{"formula": "adsorbate-free Cu(111)", "case": "surface Cu atom (bonded to 9 Cu, and to C of the adsorbate; 0.1 Å above the adsorbate-free surface's top heavy atom; one of 3 alike) beside the adsorbed product of the step CoCp(CO)2 → Co(C5H5)(CO)* + CO*, areal coverage of 1.14 per square nanometer", "xc": "r2SCAN on r2SCAN+rVV10 geometries", "remark": "not fully relaxed in its magnetic state; the product may have lower forms", "Bader atomic charge q(Cu) in the electronic ground state [e]": 0.10, "Bader charge on Cu in the core-hole state, including the charge of the hole [e]": 0.56, "difference between the highest and lowest initial-state Cu 2p3/2 shifts of like atoms [eV]": 0.13}